{"compound": "Sc2InAlN4", "space_group": "R-3m, No. 166", "system": "(11-20) surface plane, 6.3 Å film", "method": "r2SCAN", "electron affinity χ [eV]": 3.3}
{"compound": "Mn2ZnAl", "space_group": "P4/mmm, No. 123", "system": "(1 1 0) surface plane, 3.8 Å film", "method": "LDA", "remark": "doubtful: it includes the strain energy of another functional's geometry", "surface energy [J/m^2]": 2.2}
{"compound": "Nd2SbO2", "space_group": "I4/mmm, No. 139", "method": "PBE", "average DOS within approximately ±0.2 eV of the Fermi level [states/eV per atom]": 1.864, "spin polarisation of the electronic states near the Fermi level [%]": 91.25, "largest single-site spin moment (m_max) [Bohr magnetons]": 2.898}
{"compound": "TaWS4", "space_group": "P-6m2, No. 187", "system": "Cl_S center (next to 3 W), 1 in 16", "method": "PBE+D3(BJ)", "ΔE_sub [eV]": 0.9}
{"compound": "Ga5PAs2Sb2", "space_group": "R3m, No. 160", "system": "(11-20) surface plane, 4.1 Å film", "method": "LDA", "remark": "doubtful: it includes the strain energy of another functional's geometry", "surface energy [J/m^2]": 0.6}
{"compound": "CsCl-type AlRh", "method": "PBE", "remark": "doubtful", "average DOS within approximately ±0.4 eV of the Fermi level [states/eV per atom]": 0.302}
{"compound": "AgCuIn4", "space_group": "I422, No. 97", "system": "(1 0 0) surface plane, 6.9 Å film", "method": "r2SCAN", "remark": "doubtful: it includes the strain energy of another functional's geometry", "surface energy [J/m^2]": 0.6}
{"compound": "B19 TiPt", "space_group": "Pmma", "system": "(100) surface, 11.4 Å film", "method": "LDA", "remark": "doubtful: it includes the strain energy of another functional's geometry", "surface energy [J/m^2]": 2.2}
{"compound": "MoPI", "space_group": "P63mc, No. 186", "system": "atomically thin sheet, 2 layers", "method": "r2SCAN", "average DOS within approximately ±0.2 eV of the Fermi level [states/eV per atom]": 0.489}
{"compound": "hcp Ru", "space_group": "P63/mmc, No. 194", "system": "(0001) surface plane, 12.9 Å film", "method": "RPBE", "average DOS within approximately ±0.2 eV of the Fermi level [states/eV per atom]": 1.073}
{"compound": "ordered Mg0.5Zn0.5O", "space_group": "R-3m, No. 166", "system": "(11-20) surface plane, 9.0 Å film", "method": "PBE", "remark": "doubtful: it includes the strain energy of another functional's geometry", "surface energy [J/m^2]": 1.8}
{"compound": "RuIr", "space_group": "Pmmn", "system": "(001) surface, 4.7 Å film", "method": "rev-vdW-DF2", "average DOS within approximately ±0.2 eV of the Fermi level [states/eV per atom]": 2.072}
{"compound": "CuMnSb", "space_group": "I-4m2", "system": "neutral Mn vacancy, 24-atom cell, from the pure elements", "method": "PBEsol", "energy of formation [eV]": -0.8}
{"compound": "MgSc2Al", "system": "thin (110)-oriented layer, about 7 Å thick, with Cd for the outermost Mg", "method": "PBEsol", "average DOS within approximately ±0.2 eV of the Fermi level [states/eV per atom]": 1.026}
{"compound": "GaAl5Sb6", "space_group": "Pm", "system": "Sn substituting for Al (site 2 of 5), 1 in 10", "method": "PET-OMAD-S (machine-learned potential)", "ΔE_sub [eV]": 0.4}
{"compound": "yellow TlI", "system": "atomically thin sheet, 1 layer", "method": "rev-vdW-DF2", "average nearest-neighbor distance [Å]": 3.299, "geometric thickness (center to center of the outermost atoms) [Å]": 3.478, "unit-cell edge length a [Å]": 4.927}